DFT results

Task: estimate the BLYP result for NbFeSb (F-43m).
Answer: spin magnetic moment of Nb 0.00 Bohr magnetons and spin magnetic moment of Fe 0.00 Bohr magnetons